1. reconstructed amorphous SiO2 with free OH, plus 0.7 HCl per nm², recoil ejection of Cl from the surface, single recoil event of 6.906 eV, Cl knocked outward at 0° to the surface normal, starting 0.33 Å below the highest atom, 1 Cl-Si bond to the substrate, 1.45 nm² supercell at 0 K: r²SCAN molecular dynamics (remark: a learned potential made the glass) gain in potential energy (at 104.74 fs) 5.45 eV
2. amorphous HfO2 (6.7 OH per nm²) after substitution of Cl for OH at 1.7 per nm², recoil ejection of Hf from the surface, single MD trajectory, 12.68 eV outward normal recoil of Hf (6 Hf-O, 1 Hf-Cl surface bonds, depth 3.57 Å below the top atom), cell area 1.19 nm², 0 K: r²SCAN molecular dynamics (remark: may be off, as the trajectory didn't conserve energy well; a learned potential made the glass) gain in potential energy (at 293.36 fs) 8.73 eV, gain in potential energy (at 351.57 fs) 9.40 eV, gain in potential energy (at 439.08 fs) 9.82 eV, gain in potential energy (at 550.73 fs) 9.64 eV, gain in potential energy (at 613.55 fs) 9.56 eV
3. Si(100)-(2×1), with one H on each dimer atom, one impact of a neutral 50 eV Ar atom, incident at 55° from the normal, on a line that passes 1.74 Å from H 1.4 Å above the top and 0.54 Å from H 1.4 Å above the top, slab at 0 K, depths below the host's highest atom, negative above it: r²SCAN molecular dynamics (remark: one trajectory, not a mean) gain in potential energy (at 175.2 fs) 18.10 eV, gain in potential energy (at 215.3 fs) 16.25 eV, gain in potential energy (at 296.2 fs) 13.50 eV